Calculated properties

Ba$_2$BeZrS$_5$ (space group Cmc2$_1$, No. 36) | r2SCAN+rVV10 | electrons per atom (filled shells, Ba 5p) 6.0 | band centre from the valence band top (filled shells, Ba 5p) -11.77 eV | electrons per atom (filled shells, Zr 4d) 2.5 | electrons per atom (filled shells, S 3p) 5.0 | band centre from the valence band top (filled shells, S 3p) -1.89 eV
Hf2TiNi2Pd2As4 (space group Pm) | DFT (r2SCAN) | electrons per atom (filled shells, Hf 5d) 3.1 | band centre from the Fermi level (filled shells, Hf 5d) -3.33 eV | electrons per atom (filled shells, Ti 3d) 3.0 | band centre from the Fermi level (filled shells, Ti 3d) -2.36 eV | electrons per atom (filled shells, Ni 3d) 8.9 | band centre from the Fermi level (filled shells, Ni 3d) -2.18 eV
KV$_2$TeO$_8$ (space group C2/m, No. 12) | DFT (r2SCAN) | electrons per atom (filled shells, Te 5p) 1.3 | band centre from the Fermi level (filled shells, Te 5p) -7.88 eV | electrons per atom (filled shells, O 2p) 4.8 | band centre from the Fermi level (filled shells, O 2p) -4.46 eV
Rb3PbF7 (space group Cm) | DFT (r2SCAN) | electrons per atom (filled shells, Rb 4p) 6.0 | band centre from the valence band top (filled shells, Rb 4p) -7.30 eV | electrons per atom (filled shells, Pb 6s) 0.8 | band centre from the valence band top (filled shells, Pb 6s) -6.02 eV | electrons per atom (filled shells, Pb 6p) 0.7 | band centre from the valence band top (filled shells, Pb 6p) -2.94 eV